cobalt monosilicide in P2₁3, substitutional ruthenium on the cobalt site (RuCo) by RPBE + defect scattering theory (remark: not checked against measurements; only the initial slope, as a whole at.% may add far less) => specific residual resistivity (dilute limit) 361 μΩ cm per at.%